Simulation summary

Task: estimate the LDA (VWN) result for Eu2AuGe (europium gold germanide) in #225 (+0.75% shear, axes [001] and [110]).
Answer: net magnetization 3.4 μ_B/atom

Task: estimate the DFT (PBEsol) result for CaGdIrPt in Amm2.
Answer: net magnetization 1.7 μ_B/atom

Task: estimate the DFT (PBEsol) result for CaCoF5 (calcium cobalt fluoride) in #12.
Answer: largest atomic spin magnetic moment 3.039 Bohr magnetons

Task: estimate the DFT (r2SCAN) result for Sn4Si9C in #8.
Answer: mean atomic volume 22 A^3/atom

Q: What does r2SCAN+rVV10+SOC give for AgZnIn2 intermetallic in #166?
A: The mean atomic volume is 20 A^3/atom.

Task: estimate the MACE-MPA-0 (machine-learned potential) result for Co2NiPtAl4 in Pmm2.
Answer: isotropic shear modulus μ (Hill approximation) 63.38 GPa, aggregate Young's modulus Y (VRH) 170.7 GPa, Poisson's ratio ν_H in the Hill approximation 0.347, polycrystalline P-wave velocity 5.828 km/s, polycrystalline shear wave velocity 2.824 km/s and θ_D from the mean sound velocity 406.9 K

Task: estimate the DFT (r2SCAN) result for Sn3Si2GeN8 in Cm (at 2.5 GPa).
Answer: mean atomic volume 11 A^3/atom

Q: What does HLE17 give for Sr3SnTe4 (strontium tin telluride) in #25 (-1% uniaxial strain parallel to [001])?
A: The theoretical E_g (direct) is 1.365 eV.

Task: estimate the DFT (r2SCAN) result for Mn2S3 (manganese sulfide) in #167 (ε_biax = -1.5% in the (0001) plane, all other strains zero).
Answer: electronic density of states near the Fermi level (within about 0.2 eV) 0.416 states/eV per atom and largest atomic spin magnetic moment 2.747 Bohr magnetons

Task: estimate the r2SCAN+D3(BJ) result for ZrS5 (zirconium sulfide) in #63.
Answer: mean atomic volume 22 A^3/atom

Task: estimate the rev-vdW-DF2 result for Pd5SnTe2 (palladium tin telluride) in #139 (biaxially strained by +2% in the (001) plane).
Answer: mean atomic volume 20 A^3/atom

Task: estimate the hybrid DFT (HSE06) result for InGaAlN3 (indium gallium aluminum nitride) in #107.
Answer: theoretical E_g 1.2 eV

Task: estimate the optB88-vdW result for Y2V2CSi2 in #12.
Answer: electronic density of states near the Fermi level (within about 0.2 eV) 0.739 states/eV per atom

Q: What does DFT (LDA) give for 1T-PtSe2 in #164 (ε_biax = +2.25% in the (0001) plane, all other strains zero) (remark: doubtful: it relaxed to a cell whose proportions differ from the given one's by over 8%)?
A: The electronic density of states near the Fermi level (within about 0.2 eV) is 0.288 states/eV per atom, the average electron speed at the Fermi level is 4.659 10⁵ m/s, the strain energy per atom is 15.59 meV/atom and the direction-averaged in-plane stress σ_ip (positive for tension) is 5.646 GPa.

Q: What does DFT (r2SCAN) give for CrS (chromium sulfide) in #194 (remark: not the ground state)?
A: The bulk modulus is 85 GPa.

Task: estimate the DFT (PBEsol) result for Y2MnNi4As3 in P-4m2 (on the lattice of Y2MnNi4P3).
Answer: ⟨d_NN⟩ 2.385 Å and mean distance between the As site and its first-shell neighbors 2.284 Å